Simulation summary

We ran ωB97M-V without VV10//ωB97X-D3(BJ) on gaseous Mg(OH)(dmap) (name: (1-dimethylamino-2-propoxo)(hydroxo)magnesium) (remark: not checked against measurements) and found that its mean static electronic polarizability is 14.5 Å³.
When a nearest-neighbor Hf$_\text{Al}$–Si$_\text{Al}$ pair in wurtzite AlN [P6$_3$mc] (charge +1, spin 1/2, about C1 symmetry, nucleus: Al with 4 N at 1.86 to 1.89 Å, 3.18 Å from the atom with the most spin) is calculated with r2SCAN on HSE06 geometries (remark: sensitive to the k-mesh), the quadrupole coupling eQVzz/h of ²⁷Al is -1.97 MHz and the net spin on the atom (in its Voronoi cell) is 0.015 electrons.